Computed values

| formula | space group | functional | ωLO,max [cm⁻¹] |
|---|---|---|---|
| Al2BaGe2O8 | C2/c | r2SCAN meta-GGA | 1004 |
| alpha-MnS | Fm-3m | r2SCAN and HSE06 | 318 |
| Sc2SeS2 | Immm | r2SCAN meta-GGA | 414 |
| RuScCa2O6 | P21/c | r2SCAN and HSE06 | 770 |
| ScSbO3 | R3m | r2SCAN meta-GGA | 705 |
| Ti2SrO5 | C2 | r2SCAN meta-GGA | 878 |
| CaMn(HAsO4)2·2H2O | P-1 | r2SCAN+U+rVV10 and HSE06 | 3666 |
| Ca4P6O19 | P-1 | r2SCAN meta-GGA | 1331 |
| KCoO2 | P4/nmm | r2SCAN+U and HSE06 | 792 |
| YbCs2Cl4 | I4/mmm | r2SCAN and r2SCAN+rVV10 | 278 |
| Co(HSeO3)2·2H2O | P21/c | r2SCAN+U+rVV10 and HSE06 | 3549 |
| tetragonal NbGdO4 | - | r2SCAN and HSE06 | 840 |